Calculated properties

Task: estimate the r2SCAN result for the potassium manganese rhodium sulfide K<sub>3</sub>MnRh<sub>3</sub>S<sub>8</sub> in #166.
Answer: m*<sub>DOS</sub> (electrons) 1.1 mₑ, CB effective density of states at 300 K 2.9e+19 cm⁻³, separation between the lowest conduction band and the next one of the same spin 0.25 eV, hole eff. mass 3.5 mₑ, hole DOS effective mass 7.2 mₑ and effective valence band density of states (300 K) 4.8e+20 cm⁻³